Calculated properties

the reaction BHF2* → BF2* + H* on Ru(0001) was studied in RPBE//rev-vdW-DF2 (remark: not checked against measurements), where its ΔE_r (each adsorbed species calculated separately) equals -0.12 eV.
the reaction MoH2Cp2* → MoH2(Cp)* + (Cp)* on Mo(321) was studied in RPBE//rev-vdW-DF2 (remark: this method puts whole depositions too far uphill), where its ΔE_r (each adsorbed species calculated separately) equals -1.50 eV.